Relaxed structures from a DFT study of Pb on Ge's site at the 90° Shockley partial in Ge (Fd-3m)

They can include metastable forms and reference structures, such as a clean host or a free molecule. Learned potentials proposed many of the starting structures, and made any amorphous part.

The defect in the dipole's cell (Ge575Pb), relaxed in r2SCAN:
576
Lattice="19.6782 -19.7375 0.0104 21.9969 19.7375 -0.0297 0 0 16.0607" pbc="T T T"
Ge 20.506 -16.856 0.014
Ge 22.787 -16.02 0.013
Ge 15.737 -13.565 0.012
Ge 22.693 -13.564 0.009
Ge 18.055 -12.736 0.014
Ge 24.971 -12.701 0.006
Ge 11.009 -10.296 0.017
Ge 18.022 -10.269 0.01
Ge 24.94 -10.261 0.003
Ge 20.344 -9.45 0.008
Ge 20.374 -6.988 0.008
Ge 27.249 -7.018 -0.006
Ge 15.732 -6.159 0.002
Ge 22.699 -6.165 0.004
Ge 29.551 -6.23 0.016
Ge 8.613 -6.143 0.009
Ge 29.569 -3.797 0.023
Ge 15.833 -3.689 0.003
Ge 22.803 -3.703 0.005
Ge 3.83 -2.876 0.02
Ge 18.206 -2.879 0.002
Ge 25.136 -2.88 -0.005
Ge 18.52 -0.427 0.01
Ge 1.135 0.415 0.03
Ge 20.854 0.418 -0.009
Ge 35.522 2.817 0.005
Ge 7.675 2.917 -0.005
Ge 21.152 2.87 0.002
Ge 14.358 3.02 0.016
Ge 30.621 3.581 0.024
Ge 23.499 3.702 0.002
Ge 37.827 3.705 -0.005
Ge 16.661 3.765 0.003
Ge 30.652 6.088 0.012
Ge 16.722 6.201 0.005
Ge 23.61 6.164 0
Ge 33.002 6.935 -0.008
Ge 19.027 7.007 -0.002
Ge 25.952 6.975 0.002
Ge 25.982 9.445 -0.002
Ge 12.159 9.458 -0.015
Ge 19.047 9.455 0
Ge 14.459 10.255 0.021
Ge 21.351 10.283 -0.008
Ge 28.315 10.264 0.009
Ge 21.315 12.74 -0.01
Ge 28.29 12.741 -0.005
Ge 16.719 13.511 -0.019
Ge 23.619 13.566 -0.012
Ge 23.525 16.026 -0.014
Ge 18.896 16.839 -0.021
Ge 31.884 -3.131 0.106
Ge 3.5 -0.412 0.081
Ge 7.953 0.45 0.071
Ge 14.432 12.688 0.052
Ge 13.924 0.642 0.275
Pb 32.412 -0.572 0.659
Ge 11.606 0.649 1.304
Ge 34.905 -0.612 1.802
Ge 11.044 3.002 1.841
Ge 12.198 -6.082 1.943
Ge 12.234 -3.577 1.875
Ge 24.337 0.405 1.941
Ge 8.717 7.066 1.937
Ge 17.049 -16.854 2.022
Ge 19.343 -16.014 2.023
Ge 19.237 -13.557 2.018
Ge 26.126 -13.528 1.998
Ge 14.506 -12.796 2.02
Ge 21.539 -12.732 2.015
Ge 14.502 -10.298 2.011
Ge 21.503 -10.275 2.012
Ge 28.377 -10.25 1.982
Ge 16.841 -9.463 2.02
Ge 30.692 -9.495 2.002
Ge 9.839 -9.435 2.026
Ge 23.805 -9.441 2.012
Ge 30.685 -7.077 2.009
Ge 16.875 -6.983 2.022
Ge 23.831 -6.989 2.012
Ge 9.844 -6.926 2.012
Ge 19.22 -6.171 2.017
Ge 26.14 -6.172 2.003
Ge 5.035 -3.686 2.033
Ge 19.325 -3.703 2.021
Ge 26.232 -3.716 2.008
Ge 35.237 -3.017 2.014
Ge 21.674 -2.876 2.01
Ge 28.545 -2.912 2.043
Ge 7.357 -2.826 2.043
Ge 14.678 -2.816 1.987
Ge 21.964 -0.421 1.991
Ge 28.758 -0.439 1.988
Ge 17.49 0.423 2.038
Ge 39.374 0.419 1.982
Ge 4.267 2.886 2.014
Ge 17.718 2.88 2.015
Ge 24.657 2.858 1.996
Ge 34.172 3.524 2.01
Ge 27.053 3.644 1.992
Ge 20.04 3.706 2.011
Ge 6.511 3.768 1.98
Ge 13.273 3.898 1.997
Ge 34.16 6.05 1.998
Ge 27.129 6.127 1.998
Ge 20.146 6.163 2.006
Ge 13.3 6.303 2.01
Ge 29.491 6.925 2.037
Ge 15.61 7.034 2.013
Ge 22.465 6.995 2.005
Ge 29.507 9.429 2.013
Ge 15.612 9.46 2.023
Ge 22.499 9.457 2.003
Ge 17.904 10.281 2.006
Ge 24.821 10.282 2.002
Ge 17.865 12.725 2.003
Ge 24.795 12.749 1.999
Ge 20.152 13.558 1.998
Ge 27.115 13.583 2.002
Ge 20.052 16.009 1.989
Ge 22.331 16.848 1.99
Ge 22.022 19.311 1.999
Ge 32.977 -6.285 2.107
Ge 15.177 -0.385 2.084
Ge 4.674 0.435 2.087
Ge 31.686 2.818 2.141
Ge 32.963 -3.86 2.15
Ge 7.088 -0.355 2.196
Ge 30.969 0.471 2.59
Ge 11.742 -0.357 3.607
Ge 11.131 -2.765 3.909
Ge 35.83 0.369 3.873
Ge 9.889 3.854 3.861
Ge 9.874 6.277 3.921
Ge 20.516 -16.85 4.03
Ge 22.795 -16.009 4.031
Ge 15.733 -13.579 4.022
Ge 22.693 -13.559 4.023
Ge 18.052 -12.748 4.024
Ge 24.98 -12.728 4.016
Ge 11.008 -10.299 4.029
Ge 18.023 -10.282 4.022
Ge 24.94 -10.285 4.015
Ge 20.343 -9.461 4.02
Ge 27.232 -9.466 3.997
Ge 13.336 -9.427 4.01
Ge 20.374 -7 4.019
Ge 27.233 -7.038 4.009
Ge 13.352 -6.922 3.986
Ge 29.543 -6.305 4.011
Ge 22.692 -6.169 4.018
Ge 8.683 -6.054 4.03
Ge 15.713 -6.13 4.027
Ge 29.566 -3.898 4.028
Ge 36.34 -3.785 4.044
Ge 22.793 -3.713 4.015
Ge 15.788 -3.649 4.034
Ge 8.671 -3.533 4.023
Ge 3.801 -2.885 4.029
Ge 18.181 -2.864 4.029
Ge 25.114 -2.889 4.012
Ge 3.48 -0.421 4.035
Ge 25.316 -0.431 4.002
Ge 38.217 -0.436 3.956
Ge 1.154 0.425 4.009
Ge 20.867 0.416 4.034
Ge 27.622 0.382 3.968
Ge 28.155 2.816 4.046
Ge 35.501 2.832 3.99
Ge 14.294 2.908 3.981
Ge 21.163 2.87 4.014
Ge 7.624 3.016 4.014
Ge 16.607 3.71 4.017
Ge 23.512 3.699 4.003
Ge 37.82 3.692 3.992
Ge 16.7 6.164 4.018
Ge 23.621 6.167 4.006
Ge 33 6.93 4.015
Ge 19.009 6.983 4.012
Ge 25.966 6.982 4.002
Ge 12.161 7.07 4.014
Ge 19.037 9.435 4.009
Ge 12.154 9.488 4.021
Ge 26.001 9.462 4.003
Ge 14.469 10.237 4.041
Ge 21.34 10.271 4.01
Ge 28.34 10.299 4.012
Ge 21.306 12.729 4.006
Ge 28.338 12.795 4.004
Ge 16.724 13.514 4.028
Ge 23.608 13.555 4.004
Ge 23.504 16.012 3.998
Ge 18.904 16.844 4
Ge 18.497 -0.411 4.085
Ge 14.035 0.446 4.063
Ge 30.637 6.115 4.096
Ge 14.454 12.656 4.076
Ge 31.79 -2.987 4.169
Ge 30.592 3.62 4.174
Ge 8.055 0.628 4.299
Ge 31.198 -0.65 4.792
Ge 10.363 0.641 5.341
Ge 28.876 -0.651 5.779
Ge 10.924 2.982 5.87
Ge 17.027 -16.863 6.035
Ge 19.328 -16.026 6.037
Ge 19.227 -13.567 6.035
Ge 26.125 -13.51 6.038
Ge 14.556 -12.74 6.029
Ge 21.531 -12.742 6.033
Ge 14.527 -10.262 6.015
Ge 21.492 -10.286 6.03
Ge 28.386 -10.258 5.999
Ge 23.795 -9.46 6.022
Ge 30.685 -9.461 6.035
Ge 9.837 -9.44 6.038
Ge 16.86 -9.447 6.026
Ge 16.889 -6.978 6.023
Ge 23.812 -7.014 6.025
Ge 30.68 -7.04 6.042
Ge 9.844 -6.935 6.035
Ge 19.23 -6.168 6.025
Ge 26.117 -6.21 6.017
Ge 12.192 -6.09 6.01
Ge 26.17 -3.776 6.023
Ge 5.017 -3.708 6.026
Ge 19.337 -3.707 6.025
Ge 12.221 -3.587 5.984
Ge 28.471 -3.033 6.012
Ge 21.682 -2.876 6.024
Ge 35.173 -2.924 6.023
Ge 7.319 -2.822 6.019
Ge 34.9 -0.455 5.957
Ge 21.965 -0.422 6.04
Ge 24.29 0.425 6.025
Ge 39.38 0.413 5.955
Ge 4.274 2.9 6.027
Ge 17.705 2.871 6.027
Ge 24.625 2.877 6.026
Ge 13.234 3.742 5.998
Ge 20.036 3.697 6.019
Ge 26.997 3.692 6.025
Ge 34.321 3.67 6.031
Ge 6.524 3.793 6.042
Ge 34.232 6.146 6.018
Ge 13.269 6.186 6.005
Ge 20.143 6.159 6.019
Ge 27.105 6.162 6.024
Ge 8.734 7.047 5.955
Ge 15.576 6.985 6.028
Ge 22.467 6.984 6.015
Ge 15.597 9.423 6.044
Ge 22.499 9.447 6.014
Ge 29.492 9.468 6.035
Ge 17.898 10.243 6.021
Ge 24.82 10.267 6.013
Ge 17.874 12.684 6.018
Ge 24.79 12.734 6.008
Ge 20.152 13.554 6.014
Ge 27.107 13.565 6.009
Ge 20.064 16.012 6.009
Ge 22.344 16.851 6.009
Ge 22.059 19.32 5.989
Ge 32.978 -6.264 6.08
Ge 32.952 -3.839 6.124
Ge 14.633 -2.815 6.067
Ge 6.809 -0.384 6.127
Ge 4.507 0.433 6.065
Ge 17.319 0.427 6.096
Ge 31.994 2.812 6.14
Ge 29.455 6.985 6.063
Ge 14.893 -0.347 6.203
Ge 32.623 0.398 6.446
Ge 10.232 -0.389 7.619
Ge 10.853 -2.801 7.916
Ge 27.907 0.348 7.86
Ge 36.043 0.377 7.931
Ge 9.892 3.842 7.911
Ge 20.513 -16.854 8.045
Ge 22.792 -16.016 8.043
Ge 15.737 -13.565 8.043
Ge 22.699 -13.558 8.04
Ge 18.056 -12.736 8.044
Ge 24.977 -12.692 8.037
Ge 11.007 -10.294 8.047
Ge 18.022 -10.269 8.04
Ge 24.949 -10.251 8.033
Ge 13.345 -9.453 8.025
Ge 20.343 -9.451 8.038
Ge 27.25 -9.433 8.007
Ge 13.377 -6.965 8.001
Ge 20.372 -6.989 8.039
Ge 27.269 -6.993 8.024
Ge 15.731 -6.159 8.033
Ge 22.696 -6.165 8.034
Ge 29.577 -6.193 8.045
Ge 8.613 -6.141 8.04
Ge 36.326 -3.797 8.007
Ge 8.53 -3.665 8.028
Ge 15.831 -3.69 8.034
Ge 22.797 -3.704 8.036
Ge 18.203 -2.88 8.034
Ge 25.126 -2.879 8.027
Ge 18.514 -0.427 8.043
Ge 25.493 -0.432 7.963
Ge 38.351 -0.436 7.985
Ge 20.845 0.418 8.027
Ge 28.199 2.814 7.987
Ge 35.53 2.817 8.037
Ge 7.676 2.918 8.024
Ge 21.147 2.87 8.034
Ge 14.359 3.018 8.046
Ge 23.493 3.704 8.034
Ge 37.832 3.706 8.027
Ge 16.662 3.76 8.033
Ge 30.646 6.096 8.043
Ge 16.724 6.195 8.034
Ge 23.606 6.166 8.031
Ge 9.867 6.263 7.964
Ge 32.998 6.938 8.021
Ge 12.166 7.036 8.007
Ge 19.028 7.004 8.029
Ge 25.947 6.979 8.034
Ge 25.98 9.448 8.029
Ge 12.16 9.456 8.013
Ge 19.05 9.451 8.031
Ge 14.46 10.253 8.047
Ge 21.353 10.281 8.023
Ge 28.31 10.274 8.042
Ge 21.318 12.738 8.02
Ge 28.288 12.749 8.026
Ge 16.722 13.506 8.012
Ge 23.622 13.564 8.019
Ge 23.528 16.024 8.017
Ge 18.899 16.833 8.012
Ge 29.611 -3.747 8.054
Ge 3.833 -2.876 8.051
Ge 3.51 -0.411 8.113
Ge 1.15 0.418 8.063
Ge 7.954 0.45 8.101
Ge 30.615 3.591 8.066
Ge 14.434 12.686 8.077
Ge 31.924 -2.982 8.17
Ge 13.925 0.641 8.305
Ge 32.493 -0.641 8.711
Ge 11.605 0.649 9.335
Ge 34.801 -0.631 9.764
Ge 12.234 -3.576 9.905
Ge 11.044 3.001 9.871
Ge 19.238 -13.556 10.048
Ge 26.126 -13.526 10.028
Ge 14.506 -12.795 10.049
Ge 21.54 -12.731 10.045
Ge 14.502 -10.298 10.041
Ge 21.504 -10.274 10.041
Ge 28.378 -10.25 10.011
Ge 16.841 -9.464 10.05
Ge 30.691 -9.498 10.029
Ge 23.806 -9.439 10.042
Ge 30.684 -7.08 10.035
Ge 23.832 -6.988 10.041
Ge 9.844 -6.924 10.043
Ge 19.218 -6.171 10.048
Ge 26.142 -6.171 10.032
Ge 12.198 -6.081 9.974
Ge 26.23 -3.717 10.034
Ge 35.225 -3.022 10.037
Ge 21.67 -2.876 10.041
Ge 14.677 -2.816 10.019
Ge 28.782 -0.45 9.981
Ge 21.959 -0.42 10.026
Ge 24.329 0.407 9.976
Ge 39.389 0.421 10.007
Ge 4.269 2.887 10.045
Ge 17.717 2.879 10.047
Ge 24.652 2.861 10.027
Ge 34.173 3.529 10.03
Ge 27.047 3.648 10.021
Ge 20.038 3.705 10.044
Ge 6.513 3.769 10.01
Ge 13.273 3.896 10.027
Ge 27.126 6.131 10.028
Ge 34.16 6.052 10.023
Ge 20.145 6.162 10.039
Ge 13.3 6.301 10.039
Ge 15.611 7.028 10.04
Ge 22.464 6.996 10.037
Ge 8.718 7.067 9.966
Ge 29.504 9.438 10.042
Ge 15.615 9.454 10.047
Ge 22.499 9.457 10.035
Ge 17.905 10.279 10.037
Ge 24.82 10.282 10.034
Ge 17.867 12.723 10.034
Ge 24.796 12.749 10.031
Ge 20.155 13.554 10.028
Ge 27.116 13.585 10.035
Ge 20.055 16.004 10.019
Ge 22.334 16.847 10.021
Ge 22.033 19.31 10.027
Ge 17.055 -16.854 10.05
Ge 19.347 -16.013 10.053
Ge 9.838 -9.433 10.056
Ge 16.874 -6.984 10.053
Ge 32.972 -6.288 10.123
Ge 5.037 -3.685 10.065
Ge 19.323 -3.703 10.052
Ge 28.541 -2.914 10.067
Ge 7.359 -2.825 10.074
Ge 15.175 -0.385 10.117
Ge 4.681 0.437 10.118
Ge 17.488 0.423 10.073
Ge 31.705 2.765 10.136
Ge 29.485 6.937 10.062
Ge 32.96 -3.865 10.173
Ge 7.093 -0.354 10.227
Ge 31.074 0.355 10.404
Ge 11.741 -0.357 11.638
Ge 35.803 0.355 11.848
Ge 11.131 -2.765 11.941
Ge 9.889 3.853 11.892
Ge 24.979 -12.729 12.046
Ge 24.939 -10.286 12.045
Ge 20.344 -9.46 12.049
Ge 27.231 -9.468 12.027
Ge 13.336 -9.427 12.039
Ge 20.375 -6.998 12.049
Ge 27.231 -7.041 12.038
Ge 13.351 -6.922 12.016
Ge 29.542 -6.312 12.038
Ge 22.695 -6.167 12.047
Ge 29.566 -3.907 12.049
Ge 22.797 -3.71 12.043
Ge 25.119 -2.885 12.038
Ge 25.349 -0.427 12.02
Ge 38.206 -0.438 11.955
Ge 1.161 0.426 12.037
Ge 27.666 0.379 11.977
Ge 35.497 2.825 12.007
Ge 14.293 2.908 12.012
Ge 21.163 2.871 12.047
Ge 7.624 3.016 12.044
Ge 16.606 3.711 12.049
Ge 23.512 3.7 12.036
Ge 37.817 3.688 12.017
Ge 16.699 6.164 12.05
Ge 23.621 6.167 12.038
Ge 9.874 6.275 11.95
Ge 33 6.929 12.041
Ge 19.008 6.984 12.044
Ge 25.966 6.982 12.034
Ge 12.161 7.068 12.043
Ge 19.037 9.435 12.041
Ge 12.154 9.486 12.048
Ge 26.001 9.462 12.035
Ge 21.339 10.271 12.042
Ge 28.34 10.298 12.044
Ge 21.306 12.728 12.038
Ge 28.338 12.795 12.036
Ge 23.609 13.554 12.035
Ge 23.506 16.011 12.028
Ge 18.904 16.844 12.026
Ge 20.518 -16.85 12.06
Ge 22.796 -16.009 12.061
Ge 15.731 -13.581 12.05
Ge 22.692 -13.559 12.053
Ge 18.051 -12.749 12.053
Ge 11.008 -10.3 12.057
Ge 18.023 -10.282 12.051
Ge 8.683 -6.055 12.062
Ge 15.714 -6.13 12.058
Ge 36.334 -3.773 12.073
Ge 15.788 -3.648 12.066
Ge 8.672 -3.533 12.054
Ge 3.802 -2.885 12.06
Ge 18.182 -2.864 12.061
Ge 3.485 -0.421 12.064
Ge 18.498 -0.411 12.119
Ge 14.034 0.446 12.095
Ge 20.869 0.416 12.069
Ge 28.159 2.816 12.066
Ge 30.639 6.103 12.1
Ge 14.471 10.229 12.061
Ge 14.457 12.646 12.088
Ge 16.72 13.521 12.052
Ge 31.799 -3.018 12.188
Ge 30.595 3.608 12.153
Ge 8.054 0.628 12.331
Ge 31.229 -0.662 12.679
Ge 10.362 0.641 13.373
Ge 28.932 -0.652 13.781
Ge 10.923 2.982 13.901
Ge 14.531 -10.257 14.044
Ge 28.383 -10.264 14.029
Ge 26.119 -6.208 14.046
Ge 12.192 -6.091 14.041
Ge 26.178 -3.771 14.048
Ge 12.221 -3.588 14.016
Ge 28.482 -3.031 14.033
Ge 7.319 -2.822 14.05
Ge 34.924 -0.443 13.962
Ge 24.318 0.422 14.049
Ge 39.372 0.414 13.963
Ge 13.233 3.743 14.029
Ge 13.268 6.188 14.036
Ge 34.24 6.155 14.045
Ge 8.732 7.043 13.985
Ge 22.467 6.984 14.047
Ge 22.499 9.447 14.046
Ge 17.896 10.248 14.049
Ge 24.821 10.267 14.045
Ge 17.869 12.69 14.045
Ge 24.789 12.734 14.04
Ge 20.149 13.556 14.043
Ge 27.107 13.563 14.042
Ge 20.061 16.014 14.038
Ge 22.343 16.852 14.036
Ge 22.054 19.32 14.007
Ge 17.022 -16.863 14.061
Ge 19.324 -16.028 14.066
Ge 19.225 -13.568 14.065
Ge 26.123 -13.513 14.068
Ge 14.561 -12.734 14.058
Ge 21.529 -12.743 14.062
Ge 21.491 -10.286 14.06
Ge 23.795 -9.46 14.052
Ge 30.682 -9.468 14.064
Ge 9.838 -9.444 14.068
Ge 16.864 -9.444 14.056
Ge 16.892 -6.975 14.053
Ge 23.813 -7.012 14.054
Ge 30.675 -7.049 14.07
Ge 9.844 -6.938 14.065
Ge 32.984 -6.3 14.095
Ge 19.233 -6.166 14.055
Ge 32.956 -3.887 14.131
Ge 5.017 -3.709 14.058
Ge 19.342 -3.705 14.055
Ge 21.688 -2.874 14.054
Ge 35.159 -2.921 14.055
Ge 14.632 -2.815 14.099
Ge 21.984 -0.422 14.067
Ge 4.505 0.432 14.098
Ge 17.318 0.429 14.127
Ge 4.272 2.899 14.058
Ge 17.705 2.873 14.059
Ge 24.633 2.875 14.054
Ge 31.991 2.86 14.116
Ge 20.036 3.698 14.051
Ge 27.005 3.688 14.051
Ge 34.328 3.683 14.051
Ge 6.522 3.791 14.072
Ge 20.143 6.16 14.051
Ge 27.11 6.158 14.052
Ge 15.575 6.989 14.058
Ge 29.464 6.967 14.083
Ge 15.595 9.428 14.073
Ge 29.497 9.455 14.061
Ge 6.807 -0.384 14.159
Ge 14.893 -0.347 14.234
Ge 32.649 0.473 14.25
Ge 10.231 -0.39 15.651
Ge 10.852 -2.802 15.947
Ge 27.949 0.345 15.884
Ge 9.891 3.842 15.942
Ge 27.239 -9.451 16.038
Ge 13.378 -6.965 16.032
Ge 36.323 -3.791 16.037
Ge 25.52 -0.435 15.992
Ge 38.359 -0.429 16
Ge 36.056 0.38 15.962
Ge 28.207 2.813 16.015
Ge 9.866 6.263 15.995
Ge 12.165 7.037 16.038
Ge 13.346 -9.454 16.055
Ge 8.529 -3.667 16.058
